DFT results

PET-MAD, by classical dynamics predicts that the sodium barium hydride NaBa2H5 [Cccm, orthorhombic] (element: H, temperature: 600, vacancies: 2) has a log10 of the H tracer diffusion coefficient (or its upper bound) at 600 K with 2% H vacancies, from MD with a universal interatomic potential of -5.26 cm²/s and a base-10 logarithm of the hydrogen ion conductivity (or its upper limit) at 600 K with 2% vacancies on the hydrogen sublattice from molecular dynamics using a universal machine-learning potential of -0.01 S/cm. PET-MAD, by classical dynamics predicts that the barium strontium hydride BaSrH4 [Pmc21, orthorhombic] (element: H, temperature: 600, vacancies: 2) has a log10 of the H tracer diffusion coefficient (or its upper bound) at 600 K with 2% H vacancies, from MD with a universal interatomic potential of -5.92 cm²/s and a base-10 logarithm of the hydrogen ion conductivity (or its upper limit) at 600 K with 2% vacancies on the hydrogen sublattice from molecular dynamics using a universal machine-learning potential of -0.65 S/cm.